First-principles data

LDA predicts that a sheet of In4Te2SeS (+1.5% uniaxial strain along a shortest lattice vector, other dimensions held) (remark: doubtful) has an electron affinity (EA) of 4.7 eV.
HSE06@PBE gives a sheet of S1 Se1 Zr1 an electron affinity (EA) of 4.7 eV.
PBEsol predicts that a sheet of Bi1 Sb3 Se4 Te2 has an electron affinity (EA) of 4.7 eV.
LDA gives a sheet of Mo2 S1 Se3 (remark: doubtful) an electron affinity (EA) of 4.2 eV.
PBEsol gives a sheet of Sc2 Se2 Te1 (remark: doubtful) an electron affinity (EA) of 5.0 eV.
LDA gives a sheet of FeGaO2Cl2 (remark: doubtful) an electron affinity (EA) of 6.2 eV.
PBEsol predicts that a sheet of Bi4 Se1 Te5 (uniaxial ΔL/L0 = +1.2% along the in-plane direction orthogonal to a shortest lattice vector) has an electron affinity (EA) of 4.6 eV.
SCAN gives a sheet of O4 Pb1 Sn3 (remark: doubtful) an electron affinity (EA) of 2.1 eV.
PBEsol gives a sheet of Ge1 Hf1 Si1 Sn1 Te8 an electron affinity (EA) of 4.5 eV.
PBEsol gives a sheet of Nb1 Re1 S4 an electron affinity (EA) of 4.4 eV.
LDA predicts that a sheet of Cl4 Hg1 Zn1 has an electron affinity (EA) of 5.3 eV.
PW91 gives a sheet of MoW3S2Se6 (+2% biaxial strain in its plane) (remark: doubtful) an electron affinity (EA) of 4.1 eV.
PW91 gives a sheet of S5 Se1 W3 (remark: doubtful) an electron affinity (EA) of 3.6 eV.
r2SCAN gives a sheet of S1 Sn1 an electron affinity (EA) of 3.1 eV.
PBEsol gives a sheet of S2 Sn1 an electron affinity (EA) of 4.5 eV.
HSE06 gives a sheet of S1 Se1 W1 an electron affinity (EA) of 3.6 eV.